Calculated properties

Q: What does transition-state theory on optB88-vdW//r2SCAN+rVV10 give for the reaction NH2* + EtOH → OEt* + NH3 (EtOH = ethanol) on AlN(0001) slab in which three of every four top aluminum atoms carry NH$_2$ and the fourth carries NH$_3$ (1.00 nm² supercell, gas pressure 10 Pa) (remark: r2SCAN+rVV10 missed its lab check on sticking probabilities; an unconfirmed saddle; the polar slab has an unscreened field; with estimated vibrations)?
A: The log10 of net reaction events per site per second at 150 °C, disregarding competing reactions is -32.0, the log10 of net reaction events per site per second at 250 °C, disregarding competing reactions is -26.1, the log10 of net reaction events per site per second at 350 °C, disregarding competing reactions is -22.1 and the log10 of net reaction events per site per second at 450 °C, disregarding competing reactions is -19.2.

Q: What does RPBE on rescaled r2SCAN geometries give for a freestanding 1.02 nm thick membrane with (100) surface orientation, made of Al$_3$Sc in Pm$\bar{3}$m (5 atomic layers thick, Al-terminated top and bottom, top side covered with 6 ordered H adatoms per nm², current in the [011] direction at 300 K) (remark: not checked against measurements)?
A: The ballistic conductance per unit width for a Fermi level shift of -0.2 eV is 6.05 G₀/nm, the ballistic conductance per unit width for a Fermi level shift of -0.1 eV is 7.01 G₀/nm, the ballistic conductance per unit width for a Fermi level shift of +0.1 eV is 7.73 G₀/nm and the ballistic conductance per unit width for a Fermi level shift of +0.2 eV is 7.49 G₀/nm.

Q: What does LAK give for LaAu in Cmcm (geometry optimized at the r²SCAN level, axis convention a < c < b)?
A: The G/A (ballistic) across (001) is 0.432 ×10¹⁵ S/m², the G/A (ballistic) across (100) is 0.455 ×10¹⁵ S/m², the G/A (ballistic) across (010) is 0.439 ×10¹⁵ S/m², the G/A (ballistic) across (110) is 0.467 ×10¹⁵ S/m², the G/A (ballistic) across (101) is 0.483 ×10¹⁵ S/m² and the G/A (ballistic) across (011) is 0.431 ×10¹⁵ S/m².

Task: estimate the ωB97M-V//ωB97X-D3(BJ) result for gaseous nBuNH2 (name: butylamine).
Answer: N 2p AO contribution to the ionized MO (vertical ionization) 70 %, C 2p AO contribution to the ionized MO (vertical ionization) 19 %, N 2s AO contribution to the ionized MO (vertical ionization) 5 %, H 1s AO contribution to the ionized MO (vertical ionization) 4 % and root-mean-square orbital radius r$_{rms}$ of the electron removed by vertical ionization 1.6 angstrom

Task: estimate the ωB97M-V//ωB97X-D3(BJ) result for gaseous SiF(OH)2 (name: fluorodihydroxosilicon).
Answer: root-mean-square (RMS) radius of the orbital occupied by the extra electron in the geometry-optimized anion 1.7 angstrom

Q: What does transition-state theory on rev-vdW-DF2//r2SCAN+rVV10 give for butanethiol adsorbed on a-TiO$_2$ slab with 4.1 surface OH per nm² (in-plane cell area 1.46 nm²) (remark: not checked against measurements; one patch of a glass that a learned potential made)?
A: The Arrhenius activation energy for molecular desorption (250 °C) is 0.86 eV, the log10 of the molecular desorption rate constant in s⁻¹ at 150 °C is 7.3, the log10 of the molecular desorption rate constant in s⁻¹ at 250 °C is 9.3, the log10 of the molecular desorption rate constant in s⁻¹ at 350 °C is 10.6 and the log10 of the molecular desorption rate constant in s⁻¹ at 450 °C is 11.5.

Task: estimate the HSEsol result for W on In's site next to a vacancy of Zn in InGaZnO4 in P2/m (with its cations ordered, in its lowest form at each charge) (remark: not checked against measurements).
Answer: (+/0) charge transition level above the VBM 2.78 eV, ∂(ε(+1/0) − E$_{VBM}$)/∂P -6 meV/GPa and d[E$_C$ − ε(+1/0)]/dP 29 meV/GPa

Task: estimate the ωB97M-V//ωB97X-D3(BJ) result for dissociative electron attachment to gas-phase CFClBr$_2$ yielding CFBr$_2$⁻ + Cl (remark: not checked against measurements).
Answer: thermochemical threshold E$_{th}$(0 K) 0.89 eV